Relaxed structures from a DFT study of these cases:
- the sublimation BiBr3(s) → BiBr3(g); layered structure
- the sublimation 2 BiBr3(s) → Bi2Br6(g); layered structure
- gaseous BiBr3 in the saturated vapor over solid BiBr3; layered structure
- gaseous Bi2Br6 in the saturated vapor over solid BiBr3; layered structure
- gaseous Bi2Br6, the dimer of BiBr3

They can include metastable forms, forms that only their symmetry keeps from distorting, and reference structures, such as a clean host or a free molecule. Many lattices were held, and may come from another functional.

The crystal (BiBr3), relaxed in rev-vdW-DF2 with the lattice free:
{"group": "C2/m", "cell": {"a": 7.153, "b": 12.389, "c": 6.852, "beta": 110.06}, "sites": [["Bi", "4g", 0, 0.1665, 0], ["Br", "4i", 0.244, 0, 0.2633], ["Br", "8j", 0.2472, 0.1685, 0.7431]]}

A free molecule (2 Bi and 6 Br atoms), relaxed in rev-vdW-DF2:
8
pbc="F F F"
Br 1.479 1.653 -0.911
Br 4.232 0.579 1.757
Br -3.744 -0.93 0.598
Br -2.612 0.94 -2.746
Br 0.37 -0.177 2.362
Br -0.276 -1.884 -1.147
Bi 2.207 -0.488 0.475
Bi -1.656 0.307 -0.389
